Cs₂KCuF₆ double perovskite, -2.4% equibiaxial strain in (111) / evGW0@r2SCAN / calculated band gap 6.37 eV
BeAg₂TiS₄ (I4̄2m), [100] axis strained uniaxially by -1% / r2SCAN meta-GGA / lowest optical phonon at the zone centre (negative if imaginary) 48.19 cm⁻¹
ZrNbSn (I4/mmm) / GGA-PBEsol / formation energy -0.46 eV per atom
trigonal AgC₂N₃ (P3₁21) / PBEsol+D3(BJ) / calculated band gap 3.21 eV